First-principles data

compound & space group & functional & calculated E$_{g}$ [eV] & measured \\
\hline
monoclinic K$_{2}$P$_{4}$O$_{11}$ & #5 & r2SCAN & 5.96 & - \\
monoclinic ReNiBiO$_{6}$ & #4 & r²SCAN+U & 2.55 & - \\
hexagonal MoSi$_{2}$N$_{4}$ & #194 & r²SCAN+D4 & 1.76 & MoSi2N4 (P-6m2): band gap = 1.94 eV (film, 2D layer grown by CVD) \\
Bi2Cd2Zr3S11 & P-3m1 & HSE06 & 1.33 & - \\
trigonal Mg$_{3}$Li$_{7}$Si$_{2}$ & #164 & HSE06 & 0.00 & - \\
rhombohedral ThCs$_{2}$I$_{3}$Cl$_{3}$ & #146 & HSE06 & 4.76 & - \\
tetragonal AgKO & #139 & HSE06 & 2.97 & - \\
monoclinic AuAgPS$_{3}$ & #5 & HSE06 & 1.61 & - \\
orthorhombic SnCaF$_{6}$ & #63 & r2SCAN & 6.68 & - \\
orthorhombic Na$_{2}$GeP$_{2}$ & #72 & DD-RSH-CAM with spin-orbit coupling & 1.83 & - \\
rhombohedral potassium hexafluorobromate & #148 & PBE0 & 6.32 & - \\
orthorhombic ZnTl$_{3}$Br$_{5}$ & #62 & HSE06 & 4.09 & - \\